DFT results

Crystal & Space group & Case & Theory & Remark & Result & lab value \\
\hline
CGeTa$_{2}$ & R$\bar{3}$m, #166 & - & PET-MAD-S 1.6 (machine-learned potential) & - & lowest zone-centre optic mode frequency (negative when imaginary) 88.43 cm^-1 & - \\
ZnSiO3 & Cm & - & GW (G0W0 from PBE) & - & calculated band gap E$_{g}$ 3.09 eV & - \\
InGaN2 & P3m1 & -2.4% uniaxial strain along [1-100] & PET-MAD-S 1.6 (machine-learned potential) & - & ΔE vs. the undeformed cell 5.051 meV per atom; uniaxial normal stress (compression negative) -4.882 GPa & - \\
CoMnOS & Cm, #8 & ε_[010] = +2%, uniaxial & PBE & - & magnetization M 0.00 μ_B/atom & - \\
Mn2Co3Pt & Cmmm & - & PBEsol & doubtful & magnetization M 1.69 μ_B/atom & - \\
ZrNbB4 & P6/mmm & on the lattice of TiNbB4 & PET-OMAD-S (machine-learned potential) & - & Voigt–Reuss–Hill shear modulus 260.8 GPa; E$_{Hill}$ 621.6 GPa; elastic stiffness constant C$_{11}$ 678.8 GPa; elastic stiffness constant C$_{12}$ 116.8 GPa; elastic stiffness constant C$_{13}$ 230.7 GPa; elastic stiffness constant C$_{33}$ 513.5 GPa & - \\
BiFe$_{2}$O$_{6}$Ru & R3, #146 & - & PBE & - & D(E) averaged from about 0.2 eV below to about 0.2 eV above E$_{F}$ 0.561 states/eV per atom; spin polarization near the Fermi level -87.34 %; maximum local spin moment 3.635 Bohr magnetons & - \\
AlGaIn2Sb4 & P3m1, trigonal & +2.4% biaxial strain parallel to (0001) & r2SCAN & without LO-TO splitting & highest optical phonon frequency at Γ 306 cm^-1 & - \\
Bi$_{2}$S$_{3}$ & - & nanosheet & PBEsol & - & formation energy from the elements -0.37 eV per atom & - \\
NbTe$_{4}$W & P$\bar{6}$m2, #187 & - & optB88-vdW & - & V/N 28.1 Å3/atom & - \\
Al$_{2}$AsGa$_{2}$Sb$_{3}$ & Fmm2, #42 & - & PBE+D3(BJ) & - & V/N 27.6 Å3/atom & - \\
Co$_{3}$S$_{4}$ & Fd$\bar{3}$m, #227 & ε_[001] = -0.8%, uniaxial & PBE & - & ρ 5.071 g/cm³; mean NN distance 2.161 Å; shortest center-to-vertex distance in the Co coordination polyhedron 2.125 Å; longest center-to-vertex distance in the Co coordination polyhedron 2.257 Å; mean lateral strain ε$_{lat}$ 0.274 % & unstrained Co3S4 (spinel, Fd-3m): density = 4.87 g/cm³ (X-ray density) \\